Computed values

At the DFT-r2SCAN level, a substitutional Ti impurity at the vanadium site in Sr2VN3 (C2/c, No. 15) (1/4 substitution) shows a total magnetic moment per cell of 1 μ_B and a largest on-site spin moment of 0.241 μ_B.